DFT results

AlH on the Al/Cu-terminated (101) facet of the θ phase of CuAl₂
functional: rev-vdW-DF2
shortest adsorbate-to-substrate Al–Cu bond distance: 2.52 Å
nearest-neighbor distance from adsorbate Al to surface Al: 2.77 Å
internal Al-H bond length of the adsorbate: 1.60 Å